Pb4CdSnTe6 (P-3m1), In substituting for Pb (site 2 of 2), 1 in 12 | PBE | unit-cell edge length a: 4.570 angstrom | c: 22.31 angstrom | mean distance between the dopant and its 6 nearest neighbours: 3.200 angstrom | change in average atomic volume: -0.666 %
InAuAl2P4 (Pmm2) | PBEsol | unit-cell edge length a: 3.890 angstrom | lattice parameter b: 7.614 angstrom | c: 5.835 angstrom
AgCu2Sn, (100) slab, approximately 9 Å thick, indexed in the unit cell of the ordered structure | PBEsol | unit-cell edge length a: 5.030 angstrom | lattice parameter b: 5.503 angstrom | average nearest-neighbor distance ⟨d_NN⟩: 2.645 angstrom | thickness d from the bottommost to the topmost atom: 6.924 angstrom
NiO, 2D slab | PBE | unit-cell edge length a: 3.832 angstrom | average nearest-neighbor distance ⟨d_NN⟩: 1.916 angstrom | thickness d from the bottommost to the topmost atom: 0.032 angstrom | mean nearest-neighbour (NN) distance of nickel for a coordination number of 4: 1.916 angstrom
α-SnO, point defect P_O, substituted fraction x = 1/16 | r2SCAN+D3(BJ) | unit-cell edge length a: 3.847 angstrom | c: 4.764 angstrom | mean distance between the dopant and its 4 nearest neighbours: 2.485 angstrom | change in average atomic volume: 2.360 %
CoNi3B2 (Fmm2, #42) | PBEsol | unit-cell edge length a: 4.185 angstrom | lattice parameter b: 6.952 angstrom | c: 6.965 angstrom | D_calc: 8.412 g/cm3 | average nearest-neighbor distance ⟨d_NN⟩: 2.100 angstrom | minimum nearest-neighbour distance: 2.092 angstrom
La2NiSi3 (P-6m2) | LDA | unit-cell edge length a: 4.025 angstrom | c: 8.510 angstrom
Si3CGe2 (P3m1) | PBEsol | unit-cell edge length a: 3.645 angstrom | c: 9.112 angstrom